Within PBE+D3(BJ), monoclinic ordered WSe1.5Te0.5 in No. 11 is found to have an electron effective mass m* of 0.56 m_e.